r²SCAN run on orthorhombic TmCd3(010) slab (No. 63), Cd termination above Tm finished: mean in-plane tensile surface stress = 0.6 N/m
r²SCAN run on cubic Mg2Ge(331) slab, Mg termination above Ge finished: mean in-plane tensile surface stress = 0.4 N/m
r²SCAN run on orthorhombic NdPdSn(101) slab (No. 62), Nd termination above NdPdSn finished: mean in-plane tensile surface stress = 0.6 N/m
r²SCAN run on tetragonal TbIr4B4(001) slab (No. 86), Ir2B2 termination above Tb finished: mean in-plane tensile surface stress = 3.5 N/m
r²SCAN run on Mg2Rh3Te (P-3m1), (0001) surface, ending in half a plane of Te over Rh finished: mean in-plane tensile surface stress = 1.4 N/m
r²SCAN run on tetragonal MgGaN(110) slab (No. 129), MgGaN termination above MgGaN finished: mean in-plane tensile surface stress = 2.9 N/m
r²SCAN run on orthorhombic Ca2Pt2Ag(001) slab (No. 71), Ca termination above Pt2Ag finished: mean in-plane tensile surface stress = 1.7 N/m
r²SCAN run on BeCdGe2P4 (I-4), (100) surface, ending in half a plane of P over P finished: mean in-plane tensile surface stress = 1.3 N/m
r²SCAN run on Ni3Pt4Sn (I4/mmm), (114) surface, ending in Ni3Pt4Sn over Ni3Pt4Sn finished: mean in-plane tensile surface stress = 3.0 N/m
r²SCAN run on orthorhombic TbRuB2(100) slab (No. 62), Tb termination above 2 B finished: mean in-plane tensile surface stress = 1.7 N/m
r²SCAN+rVV10 run on trigonal ordered Mg0.8Cd0.2Te(11-20) slab (No. 156), Mg4CdTe5 termination above Mg4CdTe5 finished: mean in-plane tensile surface stress = 0.3 N/m
r²SCAN+rVV10 run on rhombohedral KErTe2(10-11) slab (No. 166), half a layer of K termination above Te (remark: 4f levels left out) finished: mean in-plane tensile surface stress = 0.4 N/m
r²SCAN run on cuprostibite (Cu2Sb), (101) face, Sb termination above Cu finished: mean in-plane tensile surface stress = 0.4 N/m
r²SCAN run on tetragonal Co3Ga2Al(100) slab (No. 123), half a layer of Ga2Al termination above 3 Co finished: mean in-plane tensile surface stress = 2.4 N/m
r²SCAN run on rhombohedral Sr2RuIrO6(10-11) slab (No. 148), half a layer of Ru termination above O finished: mean in-plane tensile surface stress = -1.8 N/m
r²SCAN run on B2 ScAg (Pm-3m), (111) surface, ending in half a plane of Ag over Sc finished: mean in-plane tensile surface stress = 1.3 N/m
r²SCAN run on cubic YV2Al20(110) slab (No. 227), half a layer of VAl termination above 2 Al finished: mean in-plane tensile surface stress = 2.5 N/m
r²SCAN+rVV10 run on orthorhombic Cs2MoS4(100) slab (No. 62), CsS termination above CsS2 finished: mean in-plane tensile surface stress = 0.2 N/m
r²SCAN run on hexagonal SmPdP(10-10) slab (No. 194), PdP termination above 2 Sm finished: mean in-plane tensile surface stress = 1.6 N/m
r²SCAN run on orthorhombic Ho2AlSi2(001) slab (No. 71), Ho termination above AlSi2 finished: mean in-plane tensile surface stress = 1.5 N/m
r²SCAN run on TbAl4 (Imma), (011) surface, ending in half a plane of Al over Al and Al finished: mean in-plane tensile surface stress = 1.9 N/m
r²SCAN run on triclinic Li6Nb2O7(212) slab (No. 2), Li termination above LiNbO finished: mean in-plane tensile surface stress = 1.5 N/m
r²SCAN+U run on tetragonal TaMoO4(100) slab (No. 109), O termination above TaMoO2 finished: mean in-plane tensile surface stress = -3.5 N/m
r²SCAN run on CuAl2-type Zr2Ni(211) slab, Ni termination above Zr finished: mean in-plane tensile surface stress = 1.1 N/m